{"formula": "orthorhombic Nb2CN", "sg": "Imma, #74", "case": "neutral missing carbon atom (v_C) (site 2 of 2), 32-atom cell", "xc": "DFT-r2SCAN", "electronic density of states near the Fermi level (within about 0.4 eV) [states/eV per atom]": 0.339}
{"formula": "trigonal MoTiSe2Te2", "sg": "P3m1, #156", "case": "neutral selenium-on-molybdenum antisite defect (Se_Mo), 24-atom cell", "xc": "rVV10", "electronic density of states near the Fermi level (within about 0.4 eV) [states/eV per atom]": 0.620}
{"formula": "trigonal VTa2Si3C6", "sg": "P3m1, #156", "xc": "SCAN", "electronic density of states near the Fermi level (within about 0.4 eV) [states/eV per atom]": 0.351}
{"formula": "tetragonal ordered Ta0.5Nb0.5Ru3", "sg": "P4/mmm, #123", "xc": "DFT-PBEsol", "electronic density of states near the Fermi level (within about 0.4 eV) [states/eV per atom]": 1.105}
{"formula": "monoclinic WNbSe4", "sg": "C2/m, #12", "xc": "rev-vdW-DF2", "electronic density of states near the Fermi level (within about 0.4 eV) [states/eV per atom]": 0.512}
{"formula": "rhombohedral HgGeSb2", "sg": "R3m, #160", "case": "silicon on the antimony site (Si_Sb) (next to 3 Ge and 1 Hg), 25% Si", "xc": "revPBE+D3(BJ)", "electronic density of states near the Fermi level (within about 0.4 eV) [states/eV per atom]": 0.328}
{"formula": "Pd2InSb", "sg": "P4/mmm", "xc": "DFT-PBE", "electronic density of states near the Fermi level (within about 0.4 eV) [states/eV per atom]": 0.370}
{"formula": "tetragonal ordered LiGaSi0.5Ge0.5", "sg": "P-4m2, #115", "case": "neutral gallium-on-silicon antisite defect (Ga_Si), 24-atom cell", "xc": "DFT-r2SCAN", "electronic density of states near the Fermi level (within about 0.4 eV) [states/eV per atom]": 0.102}
{"formula": "NbW2MoSe8", "sg": "P3m1", "case": "Sb substituting for W (site 2 of 2), 1 in 8", "xc": "r²SCAN+D3(BJ)", "remark": "doubtful", "electronic density of states near the Fermi level (within about 0.4 eV) [states/eV per atom]": 0.277}
{"formula": "rhombohedral Ir3Ce", "sg": "R-3m, #166", "xc": "SCAN", "remark": "doubtful: the average over energy may be far from the value at the Fermi level itself, and can even change the other way", "electronic density of states near the Fermi level (within about 0.4 eV) [states/eV per atom]": 1.306}
{"formula": "Mo3VS6Te2", "sg": "P3m1", "xc": "PBE+D3(BJ)", "electronic density of states near the Fermi level (within about 0.4 eV) [states/eV per atom]": 0.237, "spin polarization P close to the Fermi level [%]": -17.84, "maximum local spin moment [Bohr magnetons]": 0.709}
{"formula": "orthorhombic NbTaCN", "sg": "Pmm2, #25", "xc": "DFT-r2SCAN", "electronic density of states near the Fermi level (within about 0.4 eV) [states/eV per atom]": 0.497}
{"formula": "trigonal MoTaS2Se2", "sg": "P3m1, #156", "case": "under -1.5% of biaxial strain in the (0001) plane", "xc": "DFT (LDA)", "electronic density of states near the Fermi level (within about 0.4 eV) [states/eV per atom]": 0.364}
{"formula": "hexagonal TiWSe4", "sg": "P-6m2, #187", "case": "neutral missing selenium atom (v_Se) (next to 3 W), 24-atom cell", "xc": "rev-vdW-DF2", "electronic density of states near the Fermi level (within about 0.4 eV) [states/eV per atom]": 0.391}
{"formula": "cubic Al3Ir", "sg": "Pm-3m, #221", "xc": "PW91", "electronic density of states near the Fermi level (within about 0.4 eV) [states/eV per atom]": 0.285}
{"formula": "half-Heusler SnPtMn", "case": "iridium on the platinum site (Ir_Pt), 25% Ir", "xc": "PW91", "electronic density of states near the Fermi level (within about 0.4 eV) [states/eV per atom]": 0.636, "spin polarization P close to the Fermi level [%]": -21.13, "net spin magnetization integrated over the cell [Bohr magnetons]": 14.47, "maximum local spin moment [Bohr magnetons]": 4.043}
{"formula": "TaNb4N5", "sg": "Amm2", "case": "F substituting for N (site 3 of 5), 20% F", "xc": "DFT-PBE", "electronic density of states near the Fermi level (within about 0.4 eV) [states/eV per atom]": 0.323}
{"formula": "trigonal TiZrHfN3", "sg": "P3m1, #156", "case": "neutral missing nitrogen atom (v_N) (next to 3 Hf and 3 Ti), 24-atom cell", "xc": "WC", "electronic density of states near the Fermi level (within about 0.4 eV) [states/eV per atom]": 0.384}
{"formula": "tetragonal Hf2CN", "sg": "P4/mmm, #123", "xc": "DFT-PBE", "electronic density of states near the Fermi level (within about 0.4 eV) [states/eV per atom]": 0.219}
{"formula": "monoclinic Nb5TiC3N3", "sg": "Cm, #8", "case": "oxygen on the carbon site (O_C) (site 2 of 3), 16.7% O", "xc": "DFT-r2SCAN", "electronic density of states near the Fermi level (within about 0.4 eV) [states/eV per atom]": 0.341}
{"formula": "NiAs-type platinum monobismuthide", "sg": "P6_3/mmc, #194", "case": "neutral missing bismuth atom (v_Bi), 48-atom cell", "xc": "DFT-PBE", "remark": "doubtful", "electronic density of states near the Fermi level (within about 0.4 eV) [states/eV per atom]": 0.546}
{"formula": "cubic GaAuLi2", "sg": "F-43m, #216", "case": "cadmium on the gallium site (Cd_Ga), 1 in 8", "xc": "DFT-PBEsol", "electronic density of states near the Fermi level (within about 0.4 eV) [states/eV per atom]": 0.296}
{"formula": "Co4Cu3", "sg": "P3m1", "xc": "DFT (LDA)", "electronic density of states near the Fermi level (within about 0.4 eV) [states/eV per atom]": 0.890, "spin polarization P close to the Fermi level [%]": -41.30, "maximum local spin moment [Bohr magnetons]": 1.531}
{"formula": "Pd2Se3S", "sg": "P21", "xc": "DFT-r2SCAN", "electronic density of states near the Fermi level (within about 0.4 eV) [states/eV per atom]": 0.178}